First-principles data

compound	functional	remark	binding energy E$_b$ for neutral defects (positive if bound) [eV]
H-adatom-decorated Ru_W in isolated 1L 2H-WSe$_2$	r²SCAN+rVV10	the same atoms are lower as another defect; not checked against measurements	1.35